Q: What does r²SCAN+D4 give for an atomically thin sheet of ordered InSe₀.₅S₀.₅ in R3m, no. 160 (1L)?
A: The electron effective mass m* is 0.23 mₑ.

Task: estimate the HSE06@PBE result for an ilmenite LiNbO₃(0001) slab (9.5-Å-thick slab).
Answer: calculated band gap 6.00 eV
In the lab, bulk LiNbO3 (trigonal, R3c) shows a band gap of 4.0 eV.

Q: What does MACE-MPA-0 (machine-learned potential) give for a Nb_{Mo} center in MoVS₄ in P-6m2, no. 187 (substitution level 1/4) (remark: doubtful: it includes the strain energy of another functional's geometry)?
A: The substitution energy E_sub is -0.47 eV.

Q: What does HSE06@PBE give for an ordered Hg₀.₅Zn₀.₅S(11-20) slab in P3m1, no. 156 (5.9-Å-thick slab)?
A: The EA is 3.86 eV.